DFT results

## Rb₂CdSi [Cmcm, no. 63]
DFT-HSE06 results
calculated direct gap E_g,dir: 0.717 eV

## AuVO₃ [R3̄, no. 148]
SCAN results
reciprocal of the direction-averaged inverse hole effective mass: 1.614 m_0